We ran r2SCAN+rVV10 on the Pt interstitial (Ptᵢ) in alpha-Bi₂Se₃ (remark: this charge state isn't settled) and found that its nearest-neighbour distance dNN of Pt (neighbour: Se), charge +2 is 2.55 Å.